Ag2Al3Sr(10-10) surface (P6/mmm)
functional: the study of adsorption in HSE06+D4 (starting from r²SCAN's structures)
HSE06-D4 adsorption energy of COOH: -1.78 eV
ΔE_ad(COOH) − ΔE_ad(HCOO) from D4-corrected HSE06: 1.23 eV
HSE06-D4 adsorption energy of HCOO: -3.01 eV

AgBa3Sn3(20-1) surface (C2/m)
functional: the study of adsorption in HSE06+D4 (starting from r²SCAN+rVV10's structures)
HSE06-D4 adsorption energy of COOH: -1.55 eV
ΔE_ad(COOH) − ΔE_ad(HCOO) from D4-corrected HSE06: 1.18 eV
HSE06-D4 adsorption energy of HCOO: -2.72 eV